formula  symmetry  theory  result
K7US6  R3, no. 146  r2SCAN+rVV10  sizes of spin moments (with spin-orbit coupling, U) 1.12 μB
Ba$_2$VI$_6$  #14  r2SCAN+U+rVV10  quadrupole coupling size (V) 1.59 MHz; highest NQR line (V) 0.306 MHz
Cr$_2$N  #14  HSE06  theoretical least direct gap 1.00 eV
Cu$_2$Te$_2$Se$_5$  #12  r2SCAN+rVV10  states at the Fermi level 0.19 per eV per atom
Hf$_2$Co$_2$Cu  #71  r2SCAN  sizes of spin moments (with spin-orbit coupling, Co) 0.81 μB
PdGa$_4$Al  #140  r2SCAN  interband ε2 (0.5 eV) 61; interband ε2 (0.75 eV) 54; interband ε2 (1 eV) 52; interband ε2 (1.25 eV) 59; interband ε2 (1.5 eV) 60; interband ε2 (2 eV) 43
CdIn$_2$NpCl$_8$  #10  r2SCAN+rVV10  energy above hull 145 meV/atom; cohesive energy 3.39 eV/atom; density 3.94 g/cm³; formation energy with spin-orbit coupling -1.552 eV/atom
TlPu(AsO4)2  C2/m  HSE06  theoretical band gap 1.93 eV
C$_{13}$H$_{10}$O$_5$  #2  r2SCAN+rVV10  electrons per atom (filled shells, C 2p) 2.6; band centre from the valence band top (filled shells, C 2p) -5.01 eV; electrons per atom (filled shells, H 1s) 0.6; band centre from the valence band top (filled shells, H 1s) -5.58 eV; electrons per atom (filled shells, O 2p) 4.5; band centre from the valence band top (filled shells, O 2p) -3.82 eV
RbK2H3  Immm  r2SCAN  distance to the next valence band 0.01 eV
FePt$_2$  #189  r2SCAN  mean Bader basin volume (Fe) 9.8 Å³; mean Bader basin volume (Pt) 16.8 Å³
K$_2$CdZn$_2$O$_4$  #12  r2SCAN+SOC  valence spin splitting 0.00 meV; valence spin splitting coefficient α 0.00 eV Å; conduction spin splitting 0.00 meV; conduction spin splitting coefficient α 0.00 eV Å
Rb$_4$TlLa$_3$S$_8$  #166  r2SCAN+rVV10 shifted to the HSE06 gap  theoretical onset above band gap 0.18 eV; onset of direct absorption at 10 per μm 2.43 eV; direct absorption at 589 nm 6.3 per μm; efficiency of an ideal solar cell 0.5 μm thick by direct absorption 26.9 %
CsTlAg2F6  R3  r2SCAN  distance to the next valence band 0.00 eV
Hf3ZrSe8  R-3m  r2SCAN+rVV10  electrons per atom (filled shells, Hf 5d) 2.7; electrons per atom (filled shells, Zr 4d) 2.6; electrons per atom (filled shells, Se 4p) 4.5; band centre from the valence band top (filled shells, Se 4p) -2.56 eV
PdAg$_4$Zn$_{15}$  #123  r2SCAN  reflectance (450 nm) 74 %; reflectance (550 nm) 76 %; reflectance (633 nm) 78 %; reflectance (650 nm) 78 %